First-principles data

* brookite titanium dioxide [Pbca, No. 61], ε_biax = +1.5% in the (001) plane, all other strains zero: DFT (r2SCAN) computed direct gap Eg,dir 2.658 eV [experiment: unstrained TiO2 (brookite, Pbca): band gap = 3.0 eV]
* Cs2CuBrCl6 [I4/mmm]: hybrid DFT (HSE06) computed direct gap Eg,dir 1.545 eV